At the optB88-vdW//r2SCAN+rVV10 level, the reaction aniline → NHPh* + H* (by N-H scission) on Ru(0001) slab carrying a complete H adlayer in the fcc hollows (surface cell area 1.01 nm²) (remark: not checked against measurements) shows a reaction energy with the products still adsorbed, referenced to the separated reactants of 1.05 eV. At the rev-vdW-DF2 level, the reaction Mo(N(CH3)2)4* + H* → Mo(N(CH3)2)3* + HN(CH3)2* on Mo(111) (remark: this method puts whole depositions too far uphill) shows a reaction energy with each species adsorbed separately of -2.50 eV. According to RPBE//rev-vdW-DF2, the reaction Ir(acac)(CO)* → Ir(acac)* + CO* on Ir(111) (acac: acetylacetonate) (remark: this method puts whole depositions too far uphill) has a reaction energy with each species adsorbed separately of 0.39 eV. According to r2SCAN+rVV10, the reaction O-H* + MoCp2H2 → O-MoH(C5H5)2* + H2 (MoCp2H2 = bis(cyclopentadienyl)dihydridomolybdenum) at a full inhibitor layer of (dimethylamino)trimethylsilane (bound by SiMe3(NMe2) + H* → SiC3H9* + C2H7N; 2.8 per nm²), less one molecule per cell, on a-SiO<sub>2</sub> slab with 4.1 surface OH per nm² (surface cell area 1.45 nm²) (remark: not checked against measurements; one patch of a glass that a learned potential made; the slab has a lower form) has a reaction energy with the products still adsorbed, referenced to the separated reactants of 0.08 eV and a ΔE<sub>r</sub> for non-interacting reactants going to non-interacting products of 0.00 eV.